Simulation summary

| crystal | space group | system | functional | remark | result |
|---|---|---|---|---|---|
| MgZn2O3 | I-4m2 | neutral Mg vacancy, 30-atom cell | optB88-vdW | - | total magnetization of the cell 2 μ_B; maximum local spin moment 0.292 μ_B |
| PtZrHfSe6 | Cm | Cr substitutional on Pt, with 25% chromium | DFT (r2SCAN) | doubtful: the moment doesn't fit the electron count, so bands are partly filled on this k-mesh | total magnetization of the cell 2.848 μ_B; maximum local spin moment 2.927 μ_B |
| ordered W0.75Mo0.25C | Imm2 | (100)-oriented surface, slab thickness = 4.3 Å | MVS | - | near-Fermi-level density of states (DOS, window half-width ≈ 0.2 eV) 0.599 states/eV per atom |
| BiMnCa2O6 | C2/m | (010)-oriented surface, slab thickness = 5.6 Å | hybrid DFT (HSE06) | not the ground state | electron affinity (EA) 4.4 eV |
| Ga6N2As3Sb | Pmm2 | - | HSE12s | - | near-Fermi-level density of states (DOS, window half-width ≈ 0.4 eV) 0.051 states/eV per atom |
| HgCdGeSe4 | I-4 | - | B3LYP | - | computed largest spacing between adjacent energy levels near the Fermi level 1.857 eV; computed electronic gap between occupied and empty levels 1.857 eV |
| InCa5 | P4/mmm | Mg substitutional on In, 1/4 substitution | DFT (r2SCAN) | - | ΔE_sub 1.0 eV |
| LaCa2SbO6 | P2_1/c | (001)-oriented surface, slab thickness = 8.2 Å | DFT (r2SCAN) | doubtful: the cells may differ in a second way, such as a distortion that only some of them made, so their differences needn't come from the stated change | surface energy γ 1.2 J m⁻² |